With PBEsol, we obtain for BaNa₂GeSSe₃ (space group Cmm2) a heat of formation of -1.1 eV per atom.

Calculations on Fe₂NiSn (space group P4/mmm) with MACE-MPA-0 (machine-learned potential) yield an isotropic shear modulus μ (Hill approximation) of 43.27 GPa, a Young's modulus E in the Hill approximation of 118.1 GPa, a second-order elastic constant C11 of 170.8 GPa, a second-order elastic constant C12 of 160.6 GPa, a second-order elastic constant C13 of 107.6 GPa and a second-order elastic constant C33 of 213.4 GPa.

Calculations on Mg₃Al₂P₄ (space group C2/c) (at 1.5 GPa) with PBEsol yield a calculated band gap of 1.1 eV.

With PBEsol, we obtain for Ni₆GaAl₅ (space group Cmmm) a heat of formation of -0.6 eV per atom.

Calculations on In₂O₃ (space group Cmc2₁) with MACE-MPA-0 (machine-learned potential) yield a heat of formation of -1.5 eV per atom. In experiments on In2O3 (Ia-3), the formation enthalpy is -221.3 kcal/mol, or -1.919 eV/atom (298 K).

Calculations on HfGe (space group Immm) with WC yield a density of states N(E) averaged over approximately EF ± 0.2 eV of 0.861 states/eV per atom and an average Fermi velocity of 3.702 10⁵ m/s.

Calculations on Zr₄Pd₅In (space group P4/mmm) (+2% uniaxial strain along [110], other dimensions held) with HSE06 yield a calculated band gap of 0.0 eV.

With HSE06, we obtain for Mn₂Fe₃Pd₂Ni₃ (space group P4/mmm) (on the lattice of Mn2Fe3Co2Ni3) a calculated band gap of 0.0 eV.

With LDA, we obtain for NiO₂ (space group I4₁/amd) (remark: doubtful: it includes the strain energy of another functional's geometry) a heat of formation of -0.8 eV per atom.

With optB88-vdW, we obtain for CdY (space group Pm3̄m) a density of states N(E) averaged over approximately EF ± 0.2 eV of 1.138 states/eV per atom, an average Fermi velocity of 3.104 10⁵ m/s, an isotropic shear modulus μ (Hill approximation) of 26.97 GPa, a Young's modulus E in the Hill approximation of 70.49 GPa, a second-order elastic constant C11 of 79.59 GPa and a second-order elastic constant C12 of 51.47 GPa.

Calculations on MnTe (space group I4/m) (on the lattice of NiTe) with HSE06 yield a total magnetic moment per atom of 2.1 μ_B/atom.

Calculations on In₄Ga₂N₃As₃ (space group P3m1) (+1.5% biaxial strain in the (0001) plane) with r2SCAN yield a density of states N(E) averaged over approximately EF ± 0.4 eV of 0.113 states/eV per atom, an energy relative to the unstrained structure of 4.069 meV per atom and an avg. in-plane stress (+ = tension) of 2.147 GPa.